Simulation summary

monoclinic PtNi<sub>2</sub>IrSc<sub>2</sub> in C2/m by hybrid DFT (HSE06) => bulk modulus 185 GPa
monoclinic Au<sub>2</sub>ScLuBa<sub>2</sub>Te<sub>6</sub> in C2/m by SevenNet-l3i5 (machine-learned potential) => bulk modulus 33 GPa